Computed values

According to r2SCAN meta-GGA, trigonal MnZnSe2 (P3m1) has a mean vibrational wavenumber of the Zn sublattice of 139 cm^-1, a mean vibrational wavenumber of the Mn sublattice of 165 cm^-1 and a mean vibrational wavenumber of the Se sublattice of 150 cm^-1.
At the r2SCAN meta-GGA level, HfSiS (P4/nmm) (remark: without LO-TO splitting) shows an ω_max(Γ) of 359 cm^-1.
At the HSE06 with spin–orbit coupling level, monoclinic Hf4Ca4O11 (Pm) shows an electrical conductivity per relaxation time σ/τ of the undoped material in its most conductive direction at 900 K of 0.00056 ×10¹⁸ per Ω m s, an undoped σ/τ along the second-best conducting axis at 900 K of 0.00053 ×10¹⁸ per Ω m s and an undoped electrical conductivity over relaxation time along the third principal axis at 900 K of 0.00019 ×10¹⁸ per Ω m s.
At the r2SCAN meta-GGA level, Cu2HgSiTeS3 (Cm) (at 300 K) shows a frequency ω at which the normalized cumulative κL of 100 nm grains reaches 50% of 43 cm^-1 and a frequency ω at which the normalized cumulative κL of 100 nm grains reaches 90% of 89 cm^-1.